Calculated properties

According to HSE06 hybrid DFT, orthorhombic Zn6Hg2S6TeSe in Imm2 (biaxial ε_∥ = +1.6%, (001) plane) has a calculated E_g^dir of 1.653 eV, a hole effective mass (harmonic mean over directions) of 0.339 m0, an energy relative to the unstrained structure of 2.506 meV per atom and a mean in-plane stress (negative in compression) of 1.140 GPa.
According to SOGGA, cubic NbPt3 in Pm-3m (under uniaxial strain of +1.5% in the [001] direction) has an electronic DOS in a window of about ±0.2 eV centered on the Fermi energy of 1.328 states/eV per atom, a mean Fermi speed of 2.560 10⁵ m/s, an energy relative to the unstrained structure of 2.331 meV per atom and a uniaxial stress (+ tensile, − compressive) of 3.447 GPa.
At the HISS+SOC level, Bi2Te3-type In2Te3 (at p = 2 GPa) shows an electronic DOS in a window of about ±0.2 eV centered on the Fermi energy of 0.175 states/eV per atom.
At the GGA-PBEsol level, tetragonal PtAgCu6 in P4/mmm shows a shear modulus (VRH average) of 62.29 GPa, a VRH Young's modulus of 166.8 GPa, an elastic stiffness constant C11 of 221.9 GPa, an elastic stiffness constant C12 of 143.6 GPa, an elastic stiffness constant C13 of 151.7 GPa and an elastic stiffness constant C33 of 217.4 GPa.
At the mBJ level, orthorhombic Cd3HgSe2Te2 in Amm2 shows a m_e* of 0.11 m0.
According to r2SCAN+D3(BJ), triclinic C18H16N2O4 in P-1 (biaxial ε_∥ = -3%, (100) plane) (remark: doubtful) has a m_e* of 2.03 m0.
At the r2SCAN meta-GGA level, monoclinic PbSnMgTe3 in C2/m (ordered C2 structure with 57% unlike-atom pairs) (remark: doubtful: a label or description may not fit the structure that was computed) shows an energy at which optical absorption first reaches 10 per micrometre of 1.322 eV, a reflectivity at 589 nm of 51.71 %, a refractive index n (λ = 589 nm) of 4.985, an optical constant k at λ = 589 nm of 2.340, a refractive index n (λ = 193 nm) of 1.460 and an optical constant k at λ = 193 nm of 1.936.
At the r2SCAN meta-GGA level, rhombohedral CaAl2P2 in R-3m shows a m_e* of 0.36 m0.
At the r2SCAN meta-GGA level, ZrNbGaC in P-6m2 shows an elastic stiffness constant C33 of 261.7 GPa, an elastic stiffness constant C44 of 117.4 GPa, an isotropic Poisson ratio (VRH) of 0.245, a v_L (polycrystal) of 6.471 km/s, a transverse wave speed c_T in a polycrystalline solid of 3.759 km/s and a Debye temperature from elastic wave velocities of 497.4 K.
At the GGA-PBEsol level, rhombohedral SnAl2C in R-3m shows an electronic DOS in a window of about ±0.2 eV centered on the Fermi energy of 0.261 states/eV per atom, a mean Fermi speed of 10.13 10⁵ m/s, a shear modulus (VRH average) of 44.49 GPa, a VRH Young's modulus of 116.9 GPa, an elastic stiffness constant C11 of 222.6 GPa and an elastic stiffness constant C12 of 56.50 GPa.
At the PET-OMat-S (machine-learned potential) level, MnFe2Ga3 in Cmmm shows a shear modulus (VRH average) of 46.43 GPa, a VRH Young's modulus of 121.3 GPa, an isotropic Poisson ratio (VRH) of 0.307, a v_L (polycrystal) of 4.568 km/s, a transverse wave speed c_T in a polycrystalline solid of 2.412 km/s and a Debye temperature from elastic wave velocities of 341.1 K.
According to GGA-PBEsol, orthorhombic CrPt2 in Immm (remark: not the ground state; doubtful) has a K_0 of 294 GPa.
According to vdW-DF3-opt1, hexagonal Cs2AgAuTe2 in P-6m2 has a K_0 of 30 GPa.
At the GGA-PBEsol level, hexagonal Y3Ni2MnAl3 in P-62m ((0001) in-plane biaxial strain of -2.25%, no out-of-plane cell relaxation) shows a net spin moment of 0.3 μB per atom.
According to DFT-LDA, trigonal MgPb3Sn2Se6 in P3m1 (under uniaxial strain of +2% in the [11-20] direction) has an energy relative to the unstrained structure of 2.118 meV per atom and a uniaxial stress (+ tensile, − compressive) of 1.334 GPa.
At the TASK level, Al3GaBP5 in Cm (-2% uniaxial strain along [001]) shows a calculated E_g^dir of 1.665 eV.
According to GGA-PBEsol, rhombohedral BeZn5S4Te2 in R3 has a hole effective mass (harmonic mean over directions) of 0.376 m0 and an optical transition energy (median) of 5.322 eV.
At the r2SCAN meta-GGA level, tetragonal MgPb4SSe4 in I4/m (at p = 6 GPa) shows a volume per atom of 25 Å3/atom.
According to SOGGA, CeNbO4 in C2/c has a largest local spin magnetic moment μ_spin of 0.775 Bohr magnetons.
According to HSE06 hybrid DFT, K2AgAuS2 in P-6m2 (remark: doubtful: differences from other cells or methods may come from unequal k-meshes, smearings or other settings) has a lowest zone-center optical phonon frequency (negative if imaginary) of -86.78 cm-1.
At the PET-OMat-S+D3(BJ) (machine-learned potential) level, monoclinic HfZr3S3Se5 in Cm shows an enthalpy of formation of -1.5 eV per atom.
According to GGA-PBEsol, Zr6SnBi2 in P-62m (remark: without LO-TO splitting) has a maximum zone-center phonon frequency (no LO-TO splitting) of 252 cm-1.
According to MACE-MPA-0 (machine-learned potential), La2Al4Si4ON in P4/mmm (remark: doubtful: it relaxed to a cell whose proportions differ from the given one's by over 8%) has an enthalpy of formation of -0.7 eV per atom.
At the GGA-PBEsol level, monoclinic Pt2TiTeSe5 in Cm (cell parameters taken from Pt2PdTeSe5) shows a shear modulus (VRH average) of 29.01 GPa, a VRH Young's modulus of 75.93 GPa, an isotropic Poisson ratio (VRH) of 0.309, a v_L (polycrystal) of 3.479 km/s, a transverse wave speed c_T in a polycrystalline solid of 1.830 km/s and a Debye temperature from elastic wave velocities of 222.8 K.
At the r2SCAN meta-GGA level, BiNi2GaO6 in R3 (-3.6% biaxial strain in the (11-20) plane, other dimensions held) shows a largest local spin magnetic moment μ_spin of 1.458 Bohr magnetons, an energy relative to the unstrained structure of 34.58 meV per atom and a mean in-plane stress (negative in compression) of -15.82 GPa.
At the HSE06 hybrid DFT level, TiNb5Ge3 in R3 (remark: doubtful: it includes the strain energy of another functional's geometry) shows an enthalpy of formation of -0.1 eV per atom.
At the PET-OMat-S (machine-learned potential) level, orthorhombic AgSbSe in Pnma shows a shear modulus (VRH average) of 9.98 GPa, a VRH Young's modulus of 27.41 GPa, an isotropic Poisson ratio (VRH) of 0.373, a v_L (polycrystal) of 2.951 km/s, a transverse wave speed c_T in a polycrystalline solid of 1.328 km/s and a Debye temperature from elastic wave velocities of 143.2 K.
According to r2SCAN0, trigonal Cd2Al2Se3Te2 in P-3m1 (biaxial ε_∥ = +1.5%, (0001) plane) has a calculated E_g^dir of 2.858 eV.
At the PBEsol+D3 level, rhombohedral SiBr3 in R-3 shows a calculated E_g^dir of 3.882 eV.
According to GGA-PBEsol, orthorhombic B3AlSb4 in Amm2 has a lowest zone-center optical phonon frequency (negative if imaginary) of 33.44 cm-1.
At the r2SCAN meta-GGA level, rhombohedral OsBi6O12 in R-3 (remark: doubtful: two programs disagree under PBEsol) shows an avg. NN distance at the Os site (6 neighbors) of 1.942 Å.
According to r2SCAN meta-GGA, monoclinic CsSc5S8 in C2/m has an enthalpy of formation of -2.2 eV per atom.